[r2SCAN+rVV10 with HSE06 band edges] SrPd2(110)/La2Hf2O7(110) contact (remark: this method failed a lab check: a barrier's change between two metals on one substrate): electron barrier = 1.70 eV, hole barrier = 4.20 eV